First-principles data

Compound; System; Theory; Remark; ΔE_ads relative to the clean surface (positive = weaker adsorption) [eV]
Co(tmeda)Cl2 adsorbed on Co/Si-terminated CoSi(100) precovered with 20.5 Co per nm²; 1.56 nm² cell, tmeda: tetramethylethylenediamine; rev-vdW-DF2; "this method missed its lab check on clean surfaces; an adsorbed state may be short-lived; it may split as it lands; the clean surface was searched harder than the layer; it binds differently on the clean surface"; 0.48
Ni(EtCp)2 adsorbed on Al/Ni-terminated NiAl(110) precovered with 21.9 Ni per nm²; 1.64 nm² cell; rev-vdW-DF2; "this method missed its lab check on clean surfaces; the program warned about an electronic state; it binds differently on the clean surface"; -1.37
HCOOH on the (0001) face of ruthenium precovered by N,N′-dimethylacetamidinate at 3.1 per nm²; 1.59 nm² cell, Me-amd: N,N'-dimethylacetamidinate; r²SCAN+rVV10//rev-vdW-DF2; "the same calculation in rev-vdW-DF2 missed its lab check on clean surfaces; the clean surface's cell may differ in width; it binds differently on the clean surface"; 0.44
CH3 adsorbed on Si-terminated CoSi2(111) precovered with 2.7 Me-amd per nm²; 1.49 nm² cell, Me-amd: N,N'-dimethylacetamidinate; RPBE//rev-vdW-DF2; "the same calculation in rev-vdW-DF2 missed its lab check on clean surfaces; the layer has a lower arrangement that the search missed; the clean surface's cell may differ in width"; 0.02
CH₃ on (CH₃)₃CN-precovered Mo(321) (3.0 (CH₃)₃CN/nm²); slab cell with a surface area of 1.67 nm²; optB88-vdW//rev-vdW-DF2; "the same calculation in rev-vdW-DF2 missed its lab check on clean surfaces; the layer has a lower arrangement that the search missed; the search may have missed a lower arrangement of the layer; the clean surface was searched harder than the layer; the clean surface's cell may differ in width"; 0.11
Si₃H₈ adsorbed on Si-terminated Mo₃Si(110) precovered with 7.4 Br per nm²; slab cell with a surface area of 1.35 nm²; RPBE//rev-vdW-DF2; "the same calculation in rev-vdW-DF2 missed its lab check on clean surfaces; it may split as it lands; it binds differently on the clean surface"; 1.19
SiHCl₂* on (CH₃)₃CN-precovered Si-terminated t-MoSi₂(112) (2.4 (CH₃)₃CN per nm²); slab cell with a surface area of 1.65 nm²; optB88-vdW//rev-vdW-DF2; "the same calculation in rev-vdW-DF2 missed its lab check on clean surfaces; the layer rearranges into a higher form than its reference, and a lower one may exist; an adsorbed state may be short-lived; the clean surface's cell may differ in width"; 0.45
CH3CHOH adsorbed on Ir(111) precovered with 1.9 (Cp) per nm²; 1.61 nm² cell; RPBE//rev-vdW-DF2; "the same calculation in rev-vdW-DF2 missed its lab check on clean surfaces; the layer has a lower arrangement that the search missed; the clean surface's cell may differ in width"; 0.29
HCHO on the methylcyclopentadienyl-modified Rh(111) slab (initial MeCp surface density 1.9 per nm²); slab cell with a surface area of 1.57 nm²; RPBE//rev-vdW-DF2; "the same calculation in rev-vdW-DF2 missed its lab check on clean surfaces; the clean surface's cell may differ in width"; 0.03
Si₂H₆ on Si-terminated tetragonal WSi₂(112) with 12.9 preadsorbed O atoms per nm²; slab cell with a surface area of 1.24 nm²; RPBE//rev-vdW-DF2; "the same calculation in rev-vdW-DF2 missed its lab check on clean surfaces; the surface itself rearranges; may include a further rebuilding of the surface; it binds differently on the clean surface"; 0.05
SiHI2 adsorbed on Ni-terminated δ-Ni2Si(100) (axes b < a < c) precovered with 15.3 Si per nm²; 1.05 nm² cell; rev-vdW-DF2; "this method missed its lab check on clean surfaces; an adsorbed state may be short-lived"; 1.49
Si₃H₈ adsorbate on the Si-terminated (011) surface of IrSi (axis setting b < a < c) precovered with 7.6 Si atoms per nm²; slab cell with a surface area of 1.57 nm²; optB88-vdW//rev-vdW-DF2; "the same calculation in rev-vdW-DF2 missed its lab check on clean surfaces; an adsorbed state may be short-lived; it may split as it lands; it binds differently on the clean surface"; -0.05
adsorbed CH₂C(CH₂)N on NiSi(111) (mixed Ni/Si termination, Ni precoverage 2.6 nm⁻²); slab cell with a surface area of 1.16 nm²; optB88-vdW//rev-vdW-DF2; "the same calculation in rev-vdW-DF2 missed its lab check on clean surfaces; the surface itself rearranges"; 0.83
SiH₃SiH₂(ads) on NbSi₂(101̄2) (Si-term., 7.8 CH₃/nm² preadsorbed); slab cell with a surface area of 1.53 nm²; RPBE//rev-vdW-DF2; "the same calculation in rev-vdW-DF2 missed its lab check on clean surfaces; the surface itself rearranges; the layer rearranges into a higher form than its reference, and a lower one may exist; an adsorbed state may be short-lived; may include a further rebuilding of the surface; the clean surface was searched harder than the layer"; 1.18
TiI4 adsorbed on Si-terminated C54-TiSi2(111) precovered with 5.9 I per nm²; 1.36 nm² cell; r²SCAN+rVV10//rev-vdW-DF2; "the same calculation in rev-vdW-DF2 missed its lab check on clean surfaces; an adsorbed state may be short-lived; the layer has a lower arrangement that the search missed; it binds differently on the clean surface"; 0.82
CH₃ adsorbed at 2.5 acac nm⁻² precoverage on the Al-terminated RuAl(100) surface; 1.61 nm² cell, acac: acetylacetonate; RPBE//rev-vdW-DF2; "the same calculation in rev-vdW-DF2 missed its lab check on clean surfaces; the clean surface's cell may differ in width"; 0.16